{"formula": "m-hafnium dioxide", "case": "mercury incorporated on the hafnium sublattice, net spin 1 μB at charge +1 and 0 μB at charge 0", "xc": "DD-r2SCAN", "remark": "the host also self-traps holes; such barriers missed their lab check, and real ones can be far lower", "classical capture barrier from the configuration-coordinate curves (hole capture at charge 0) [eV]": 0.17, "Marcus capture barrier (hole capture at charge 0) [eV]": 0.03}